Calculated properties

crystal & symmetry & system & method & remark & result \\
\hline
amorphous InGaZnO4 (cooled at 3 K/ps) & - & O atom (bonded to 1 In, 1 Ga and 1 Zn; 3.55 Å from the defect) at an O vacancy (charge +2; the missing O was bonded to 2 Ga and 1 Zn; nearest metals Ga at 1.9 Å, Zn at 1.9 Å, Ga at 2.0 Å, Zn at 3.2 Å and Zn at 3.3 Å) & r²SCAN & not checked against measurements; a learned potential made the glass; without the cell's charged background, about 0.2 eV higher per unit of positive charge; with the core hole its sign may differ & initial-state O 1s binding-energy shift (relative to its element's mean in the defect-free film) -0.47 eV; initial-state O 1s binding-energy shift (relative to the same atom without the defect) -0.02 eV \\
4H-carborundum & - & tantalum at the silicon position, most favourable atomic arrangement for each defect charge & r²SCAN & not checked against measurements & relaxation volume (charge -1, Fermi level at the valence band top) 9.2 Å³; relaxation volume (charge -1, Fermi level at the conduction band bottom) 8.9 Å³; slope of the formation energy with tensile biaxial strain in the (001) plane (charge -1, Fermi level at the valence band top) -299 meV/%; slope of the formation energy with tensile strain under uniaxial stress along [100] (charge -1, Fermi level at the valence band top) -120 meV/% \\
reaction between Si(NH$_2$)(OSiH$_3$)$_3$ and H$_3$PO$_4$ in aqueous solution giving Si(NH$_2$)(OSiH$_3$)$_2$(OP(O)(OH)$_2$) and SiH$_3$(OH) & - & undissociated species, c = 1 mol/L, pure H2O as implicit solvent only & ωB97M-V/C-PCM//B3LYP-D4 & checked against only a few measurements & Gibbs energy of reaction at 25 °C 8.7 kJ/mol \\
the bcc W(110) / 3.5 H atoms per nm² / bcc W(110) junction & - & listed from the bottom up, close-packed rows parallel & RPBE & the same calculation in r2SCAN missed its lab check; an idealized interface & work of separation (at the weakest cut) 5.29 J/m² \\
reaction TaF$_5$(AsH$_3$)(g) + e⁻ → TaF$_5$⁻(g) + AsH$_3$(g) & - & - & B2GP-PLYP-D3(BJ)//ωB97X-D3(BJ) & not checked against measurements & thermochemical threshold energy at 0 K -0.52 eV \\
WAl4 & Cm & - & r2SCAN+rVV10//rev-vdW-DF2 & not checked against measurements & harmonic free energy of formation at 200 °C -0.123 eV/atom; harmonic free energy of formation at 300 °C -0.119 eV/atom; harmonic free energy of formation at 400 °C -0.115 eV/atom \\
methylated amorphous SiO2 (a model of SiOCH), with 2.8 Si-CH3 and 1.4 OH per nm² & - & reaction O-H* + MoO2Br2 → O-MoO2Br* + HBr, 1.45 nm² cell, gas at 10 Pa & transition-state theory on rev-vdW-DF2//r2SCAN+rVV10 & this method missed its lab check on sticking probabilities; one patch of a glass that a learned potential made; the slab may have a lower form & log10 of the net rate per site in s⁻¹, ignoring competing reactions (150 °C) -3.8; log10 of the net rate per site in s⁻¹, ignoring competing reactions (250 °C) -3.3; log10 of the net rate per site in s⁻¹, ignoring competing reactions (350 °C) -3.0; log10 of the net rate per site in s⁻¹, ignoring competing reactions (450 °C) -2.7 \\
wurtzite AlN & P63mc & As on Al's site, charge 0, atom: Al with 5 N at 1.93 to 2.06 Å, 4.7 Å from the defect & r2SCAN ΔSCF & such values missed their lab check, which had only other elements & core-level Al 2p binding-energy shift (relative to the perfect crystal) -0.29 eV; initial-state part of the Al 2p shift (relative to the perfect crystal) -0.19 eV; final-state (screening) part of the Al 2p shift (relative to the perfect crystal) -0.10 eV \\
the gas-phase dissociative electron attachment e⁻ + GeCl2(NH3) → GeCl(NH3) + Cl⁻ & - & - & ωB97M-V//ωB97X-D3(BJ) & not checked against measurements & thermochemical threshold energy at 0 K 0.60 eV \\
bare Ru(0001) & - & reaction [C5H6O2]H* + Ti(NMe2)4 → [C5H6O2]Ti(NMe2)3* + HNMe2 (Ti(NMe2)4 = tetrakis(dimethylamido)titanium) at a full inhibitor layer of acetylacetone (enol) (bound by Hacac → C5H7O2* + ½ H2; 2.5 per nm²), 1.57 nm² cell & r2SCAN+rVV10 & not checked against measurements & transition-state energy (relative to the separated reactants) -0.34 eV; activation barrier (from the adsorbed state) 0.58 eV; reaction energy (from the separated reactants to the adsorbed products) -0.83 eV; reaction energy (from the separated reactants to the separated products) -0.48 eV \\
gas-phase reaction TaF5(NHMe2) → TaF5 + HNMe2 & - & - & a collision-limit estimate on ωB97M(2)//PBE0-D3(BJ) & not checked against measurements & log10 of an upper bound on the high-pressure rate constant in s⁻¹ (200 °C) 1.7; log10 of an upper bound on the high-pressure rate constant in s⁻¹ (300 °C) 4.6; log10 of an upper bound on the high-pressure rate constant in s⁻¹ (400 °C) 6.6 \\
gaseous WFCl4 & - & name: tetrachlorofluorotungsten & binary-encounter-Bethe (BEB) theory on Hartree-Fock orbitals with an ωB97M-V threshold & not checked against measurements; Hartree-Fock's electronic state may differ from DFT's & electron-impact ionization rate coefficient (Maxwellian electrons, kT = 2 eV) 2.2e-16 m³/s; electron-impact ionization rate coefficient (Maxwellian electrons, kT = 3 eV) 2.2e-15 m³/s; electron-impact ionization rate coefficient (Maxwellian electrons, kT = 5 eV) 1.7e-14 m³/s; electron-impact ionization rate coefficient (Maxwellian electrons, kT = 10 eV) 1e-13 m³/s \\
electron-impact dissociative attachment of SbFCl$_2$ gas forming SbFCl and Cl⁻ & - & - & B2GP-PLYP-D3(BJ)//ωB97X-D3(BJ) & not checked against measurements & thermochemical threshold energy at 0 K -0.07 eV \\
clean (010)-oriented β-Ga$_2$O$_3$ surface & - & etch step HF(g) → F (on 1 Ga) + H (on 1 O) (HF splitting its H-F bond, starting over Ga and O), simulation box with 1.37 nm² in-plane area & RPBE//r2SCAN+rVV10 & not checked against measurements; the surface is metastable, as it has a lower form & reaction energy (from the separated reactants to the product) -1.54 eV; energy of the same dissociation (from the separated reactants to its lowest product found, which may be bonded otherwise than in the equation) -1.79 eV \\
unimolecular decomposition of ClCO(g) to CO(g) and Cl(g) & - & - & ωB97M-V//ωB97X-D3(BJ) & not checked against measurements & bond dissociation energy at 0 K 0.29 eV \\
monoclinic HfO$_2$($\bar{1}$11) hydroxylated with 2.3 terminal OH, 2.3 bridging OH and 2.3 H$_2$O per nm² & - & etch step *Hf + *OH + HF(g) → *Hf-F + H2O(g) (HF turning OH into H2O), periodic surface cell, 1.31 nm² in area & RPBE//r2SCAN+rVV10 & not checked against measurements; a better way to the gas may need less & overall barrier (largest rise from any state to a later one, desorption included) 0.38 eV \\
reactant complex of the gas-phase reaction Hf(CH3)2Cp2 + HOSiH2OSiH2OH → Hf(OSiH2OSiH2OH)(CH3)Cp2 + CH4 & - & singlet; second reactant: a molecular model of a pair of neighbouring silanols; surface modeled: silica & ωB97X-D3(BJ) & - & entropy at 298 K and 1 bar relative to the separated reactants -190.3 J/(mol K); total Hirshfeld charge on the first reactant's atoms 0.05 e \\
amorphous In-Ga-Zn oxide (In:Ga:Zn = 4:2:3) & - & In atom (bonded to 5 O and 1 H; to 5 O without the defect; 2.12 Å from the defect) at interstitial H (charge -1; as H on metal; nearest metals In at 1.9 Å, In at 2.1 Å, In at 3.0 Å, Zn at 3.3 Å and Ga at 3.6 Å) & LAK on r2SCAN geometries & such values missed their lab check, which had only other elements; a learned potential made the glass; usually not the lowest form at this charge & quadrupole coupling C_Q of ¹¹⁵In -260 MHz \\
bare RuAl(110) & - & N atom (bonded to H, and to Al and 2 Ru of the surface) of intact adsorbed NH, coverage 1.00 per nm² & RPBE ΔSCF on r2SCAN+rVV10 geometries & not checked against measurements & core-level N 1s binding-energy shift (relative to N bonded to 3 H in gaseous NH3, after adding the adsorbate-free surface's work function) -3.74 eV \\
amorphous In-Ga-Zn oxide (In:Ga:Zn = 1:1:2) & - & Zn atom (bonded to 4 O at 1.95 to 2.04 Å), defect-free, quenched sample 4 & r²SCAN & such values missed their lab check; a learned potential made the glass & quadrupole coupling C_Q of ⁶⁷Zn 17.4 MHz; field-gradient asymmetry η 0.56 \\
F-terminated bixbyite In$_2$O$_3$(111) (3.4 F nm⁻²) & - & reaction In(NH3)2* + 3 F* → In vacancy + InF3(NH3)2(g) at a top In atom (originally bonded to 3 O and 3 F), periodic surface cell, 1.78 nm² in area & HSE06-D3(BJ)//r2SCAN+rVV10 & not checked against measurements; a state may be metastable & desorption energy of the etch product 3.41 eV \\
surface reaction PFO_ads → PF_ads + O_ads on single-crystal Rh(211) & - & - & harmonic transition-state theory on optB88-vdW//rev-vdW-DF2 & the same calculation in rev-vdW-DF2 missed its lab check on barriers; the barrier may be too low, as DFT didn't follow the whole path & log10 of the forward rate constant in s⁻¹ (200 °C) 3.8; log10 of the forward rate constant in s⁻¹ (300 °C) 5.3; log10 of the forward rate constant in s⁻¹ (400 °C) 6.3; log10 of the backward rate constant in s⁻¹ (300 °C, per site at unit coverages) 2.2 \\
an isolated pair of neutral Ir and Bi atoms & - & lowest electronic state found, relative to the separate atoms & scalar-relativistic Hartree-Fock & not checked against measurements; lacks spin-orbit coupling, which matters here & interaction energy (1.2 Å apart) 166.7 eV; interaction energy (1.3 Å apart) 110.2 eV; interaction energy (1.4 Å apart) 73.30 eV; interaction energy (1.5 Å apart) 48.49 eV; interaction energy (1.6 Å apart) 31.62 eV; interaction energy (1.8 Å apart) 13.13 eV \\
gaseous Mo(CO)(PMe3)⁺ & - & sextet, cation of: carbonyl(trimethylphosphine)molybdenum & B2GP-PLYP-D3(BJ)//ωB97X-D3(BJ) & - & electronic energy of the quartet relative to the sextet 0.16 eV \\